{"compound": "TaWS2Te2", "space_group": "P-6m2", "system": "P substituting for Te, 1 in 8", "method": "vdW-DF2", "DOS within ~0.4 eV of E_F [states/eV per atom]": 0.555}
{"compound": "Y4RuCu2Zn", "space_group": "R-3m", "system": "Cd substituting for Cu, 1 in 8", "method": "HSE", "DOS within ~0.4 eV of E_F [states/eV per atom]": 0.538}
{"compound": "BaCa3Al8", "space_group": "Cm", "system": "In substituting for Al (site 2 of 4), 1 in 24", "method": "GGA-PBEsol", "DOS within ~0.4 eV of E_F [states/eV per atom]": 0.515}
{"compound": "Hf2NbCr2C5", "space_group": "R3m", "system": "neutral Hf vacancy (site 2 of 2), 40-atom cell", "method": "GGA-PBEsol", "DOS within ~0.4 eV of E_F [states/eV per atom]": 0.469, "spin polarization around the Fermi energy [%]": 17.21, "total spin moment m_s of the cell [Bohr magnetons]": 6.694, "largest local spin magnetic moment μ_spin [Bohr magnetons]": 1.400}
{"compound": "GeSi9Sn4", "space_group": "Cm", "system": "neutral Sn vacancy (V_Sn) (site 1 of 4), calculated in a cell of 42 atoms", "method": "r²SCAN", "DOS within ~0.4 eV of E_F [states/eV per atom]": 0.150}
{"compound": "RuAl6", "space_group": "Cmcm", "method": "HISS+SOC", "DOS within ~0.4 eV of E_F [states/eV per atom]": 0.210}
{"compound": "hafnium titanium cobalt antimonide (Hf3Ti3CoSb2)", "space_group": "P-62m", "method": "r2SCAN+rVV10", "DOS within ~0.4 eV of E_F [states/eV per atom]": 0.763}
{"compound": "La4Ir3Ga", "space_group": "Pmm2", "system": "Fe substituting for Ir (site 2 of 3), 1 in 12", "method": "r²SCAN", "DOS within ~0.4 eV of E_F [states/eV per atom]": 0.733, "spin polarization around the Fermi energy [%]": -2.73, "total spin moment m_s of the cell [Bohr magnetons]": 2.7, "largest local spin magnetic moment μ_spin [Bohr magnetons]": 2.734}
{"compound": "Zr6NO2", "space_group": "Pnnm", "system": "neutral N interstitial, 36-atom cell", "method": "SOGGA", "DOS within ~0.4 eV of E_F [states/eV per atom]": 0.562}
{"compound": "Pt-Pd-Sn compound Pt6PdSn", "space_group": "P4/mmm", "system": "neutral Sn vacancy (V_Sn), calculated in a cell of 32 atoms", "method": "r²SCAN", "DOS within ~0.4 eV of E_F [states/eV per atom]": 1.028}
{"compound": "Mg-In-Ga compound Mg5In2Ga", "space_group": "C2/m", "system": "neutral interstitial Mg (Mg_i), calculated in a cell of 32 atoms", "method": "r²SCAN", "DOS within ~0.4 eV of E_F [states/eV per atom]": 0.326}
{"compound": "Nb2Ir2In", "space_group": "P4/mbm", "system": "Sn substituting for In, 1 in 6", "method": "GGA-PBEsol", "DOS within ~0.4 eV of E_F [states/eV per atom]": 0.516}
{"compound": "niobium tungsten carbide (Nb4W2C5)", "space_group": "C2", "method": "HSE", "DOS within ~0.4 eV of E_F [states/eV per atom]": 0.322}
{"compound": "ordered W2.5Mo0.5Al", "space_group": "P-4m2", "method": "optB86b-vdW", "DOS within ~0.4 eV of E_F [states/eV per atom]": 0.406}
{"compound": "SrLa4", "space_group": "I4/mmm", "method": "r²SCAN", "DOS within ~0.4 eV of E_F [states/eV per atom]": 1.510}
{"compound": "B2La3N4", "space_group": "Immm", "system": "O substitutional on N (O_N), 1 out of 16", "method": "HSE", "DOS within ~0.4 eV of E_F [states/eV per atom]": 0.110}
{"compound": "HfTiN2", "space_group": "P63/mmc", "system": "neutral Ti vacancy, 32-atom cell", "method": "MS1", "DOS within ~0.4 eV of E_F [states/eV per atom]": 0.196}
{"compound": "Ti-Rh-Co-Sn compound TiRhCoSn", "space_group": "F-43m", "system": "Ga substitutional on Sn (Ga_Sn), 1 out of 8", "method": "GGA-PBEsol", "remark": "not the ground state", "DOS within ~0.4 eV of E_F [states/eV per atom]": 0.719, "spin polarization around the Fermi energy [%]": -8.66, "total spin moment m_s of the cell [Bohr magnetons]": 13.64, "largest local spin magnetic moment μ_spin [Bohr magnetons]": 1.247}
{"compound": "MoS6Se2Ta3", "space_group": "Imm2", "system": "neutral N interstitial defect (N_i), calculated in a cell of 24 atoms", "method": "r2SCAN+D3(BJ)", "DOS within ~0.4 eV of E_F [states/eV per atom]": 0.310}
{"compound": "Mo-Zn compound Mo3Zn", "space_group": "Pm-3n", "system": "neutral H interstitial defect (H_i), calculated in a cell of 32 atoms", "method": "r²SCAN", "DOS within ~0.4 eV of E_F [states/eV per atom]": 0.603}
{"compound": "molybdenum cobalt phosphide (MoCoP)", "space_group": "Pnma", "system": "neutral Co vacancy (V_Co), calculated in a cell of 24 atoms", "method": "r²SCAN", "DOS within ~0.4 eV of E_F [states/eV per atom]": 0.699}
{"compound": "Sr3Pd3Si", "space_group": "P-1", "system": "neutral Si interstitial, 28-atom cell", "method": "HSE", "DOS within ~0.4 eV of E_F [states/eV per atom]": 0.387}
{"compound": "TiNbMo2N4", "space_group": "P-6m2", "system": "neutral Mo vacancy, 32-atom cell", "method": "GGA-PBEsol", "DOS within ~0.4 eV of E_F [states/eV per atom]": 0.389}
{"compound": "Y8Sn5Bi", "space_group": "I-4", "system": "neutral H interstitial, 28-atom cell", "method": "GGA-PBEsol", "DOS within ~0.4 eV of E_F [states/eV per atom]": 0.579}